Crystal & Space group & Method & Result \\
\hline
NaBaMoF$_{6}$ & P312 & r²SCAN+U & energy separation to the next valence band of the same spin 0.00 eV \\
Rb$_{2}$Ni(CO$_{3}$)$_{2}$ & R-3m & r²SCAN+U & energy separation to the next valence band of the same spin 0.17 eV \\
GaVO$_{3}$ & P2$_{1}$/m & r²SCAN+U & energy separation to the next valence band of the same spin 0.21 eV \\
Yb(CO3)(OH) & P212121 & DFT (r2SCAN) & energy separation to the next valence band of the same spin 0.00 eV; splitting between the highest spin-up and highest spin-down valence states 0.09 eV \\